At the r2SCAN+rVV10 level, a single Al adatom on a pseudomorphic Al overlayer one atomic layer thick on Cu(111) (remark: this method missed its lab check on metal adatoms; the added element's arrangement is assumed; one such structure, met by chance) shows an adsorption energy vs. the gas-phase atom in the incorporated or restructured geometry of -4.346 eV.